Simulation summary

compound	space group	functional	remark	ΔH$_{mix}$ relative to NiAu$_{4}$Ag (P4/mmm) and NiIn$_{4}$Ag (P4/mmm) [meV atom⁻¹]
Ni$_{2}$In$_{3}$Au$_{5}$Ag$_{2}$	Imm2	PET-OMat-S (machine-learned potential)	doubtful: the cell and its end members may not have kept one structure	-93.57